Calculated properties

GGA-PBE predicts that neutral C in an interstitial position in orthorhombic MoSi₆W₂ in Fmmm (27-atom simulation cell) has a density of electronic states g(E) within roughly 0.4 eV on either side of the Fermi level of 0.180 states/eV per atom.

GGA-PBE gives cubic AgAlCuNi in F-43m a density of electronic states g(E) within roughly 0.4 eV on either side of the Fermi level of 0.412 states/eV per atom.

GGA-PBE predicts that a (1 1 0) slab of rock-salt BaSe (film 9.4 angstroms in thickness) has an ionization energy of 3.97 eV. As measured, BaSe (cubic, Fm-3m) has an ionisation energy of 4.7 eV (298 K, photoelectric threshold).

SevenNet-l3i5 (machine-learned potential) predicts that a Cd-on-Ga substitution (site 3 of 3) in rhombohedral Al₄Ga₃P₇ in R3m (1/9 substitution) has a ΔE_sub of 1.00 eV.

vdW-DF-C09 gives a nanosheet of trigonal ordered GaSe₀.₅S₀.₅ in P-3m1 (1L) (remark: doubtful) an ionization energy of 5.90 eV.

HSE06@PBE gives the (100) surface of Cd2SSe in Pmn21 (8.3 Å film) a CBM depth below vacuum of 3.89 eV.

GGA-PBEsol predicts that a (1 0 0) slab of beta-NaFeO2-type GeN₂Zn (film 13.6 angstroms in thickness) has an ionization energy of 5.52 eV.

SevenNet-l3i5 (machine-learned potential) gives a (0 1 0) slab of monoclinic ClKO₃ (film 5.6 angstroms in thickness) a surface energy σ of 0.17 J/m².

GGA-PBEsol predicts that tetragonal Fe₃Mn in P4/mmm has a density of electronic states g(E) within roughly 0.4 eV on either side of the Fermi level of 1.182 states/eV per atom, a spin polarisation in the vicinity of the Fermi level of 46.83 % and a maximum site-projected spin moment of 2.096 Bohr magnetons.

GGA-PBEsol predicts that a (11-20) slab of hexagonal MoP (film 11.2 angstroms in thickness) has an electron work function of 4.62 eV.

PET-OMat-S+D3(BJ) (machine-learned potential) predicts that trigonal S₅Se₅Sn₃Zr₂ in P3m1 has a volume of 23.9 Å3/atom.

r²SCAN predicts that Ga2Al2SbAs3 in Pm (remark: doubtful: it includes the strain energy of another functional's geometry) has a ΔHf of -0.44 eV/atom.